Computed values

[PBEsol] Zr6HfC2N5 (No. 44), O_{C} defect (next to 2 Hf and 4 Zr), substitution level 1/4: substitution energy = -3.22 eV
[r2SCAN] NaCl-type indium phosphide, Te_{In} defect, substitution level 1/27: substitution energy = 0.81 eV
[r2SCAN] Pd4Ag5 (I4/mmm), Cd substituting for Ag (next to 6 Ag and 6 Pd), 1 in 15 (remark: doubtful): substitution energy = -0.81 eV
[r2SCAN] BeAg2SnSe4 (I-42m), Zn substituting for Be, 1 in 4: substitution energy = 0.05 eV
[revTPSS] Pb6Se5Te (No. 164), Bi_{Pb} defect (site 1 of 3), substitution level 1/18 (remark: doubtful: it includes the strain energy of another functional's geometry): substitution energy = 0.87 eV
[SevenNet-0 (machine-learned potential)] InMgCa (No. 139), Ag_{Mg} defect, substitution level 1/10: substitution energy = -0.16 eV
[r²SCAN+SOC] InGaAlSb3 (P3m1), Pb substituting for In (site 1 of 2), 1 in 6 (remark: doubtful: it includes the strain energy of another functional's geometry): substitution energy = 1.17 eV
[r²SCAN+D3(BJ)] Zn2AgCa2P3 (No. 194), Ge_{P} defect (4-fold site), substitution level 1/18: substitution energy = 1.22 eV
[vdW-DF2] zinc metagermanate ilmenite, Nb_{Zn} defect, substitution level 1/8 (remark: doubtful: it includes the strain energy of another functional's geometry): substitution energy = 0.35 eV
[BLYP] alpha-Si3N4 (P31c), Re substituting for Si (site 1 of 2), 1 in 12 (remark: doubtful: it includes the strain energy of another functional's geometry): substitution energy = 5.14 eV
[PET-OMat-S (machine-learned potential)] L12 Co3Ta (No. 221), Mo_{Co} defect, substitution level 1/24: substitution energy = 1.23 eV
[rVV10] Bi3SbSeTe5 (No. 160), I_{Se} defect, substitution level 1/4: substitution energy = -0.03 eV
[r²SCAN+SOC] Hf3Co4Ge4 (C2/m), W substituting for Hf (6-fold site), 1 in 9 (remark: doubtful: it includes the strain energy of another functional's geometry): substitution energy = 2.93 eV
[r2SCAN] GaTlK2F6 (No. 148), Se_{F} defect, substitution level 1/18: substitution energy = 4.89 eV
[r²SCAN+D3(BJ)] Hf2PSe2 (R-3m), Mo substituting for Hf, 1 in 14 (remark: doubtful): substitution energy = 2.63 eV
[PBEsol] Pd3YS4 (No. 223), P_{S} defect, substitution level 1/16: substitution energy = 0.73 eV
[LDA] Al3GaIn4Sb8 (No. 160), Pb_{In} defect (site 1 of 2), substitution level 1/8 (remark: doubtful: it includes the strain energy of another functional's geometry): substitution energy = 0.91 eV
[N12] magnesium aluminate (MgAl2O4) (No. 141), Cr_{Al} defect, substitution level 1/8: substitution energy = 2.91 eV
[rVV10] SnSb2Te4 (No. 166), Bi_{Sn} defect, substitution level 1/4: substitution energy = 0.59 eV
[HSE06] YInO3 (P63cm), Si substituting for In, 1 in 6 (remark: doubtful: the cell isn't fully relaxed): substitution energy = -1.50 eV
[BEEF-vdW] IrFeHf2 (No. 225), Zr_{Hf} defect, substitution level 1/16 (remark: doubtful: it includes the strain energy of another functional's geometry): substitution energy = 0.21 eV
[optPBE-vdW] TiZrTe4 (No. 10), Sn_{Te} defect (next to 1 Ti and 2 Zr), substitution level 1/16 (remark: doubtful: it includes the strain energy of another functional's geometry): substitution energy = 1.84 eV
[MACE-MPA-0 (machine-learned potential)] WTi3Si8 (No. 21), Al_{Si} defect (next to 9 Si, 4 Ti and 1 W), substitution level 1/16: substitution energy = 0.37 eV
[r2SCAN] AlAgYLa (No. 99), In_{Al} defect, substitution level 1/8: substitution energy = -0.34 eV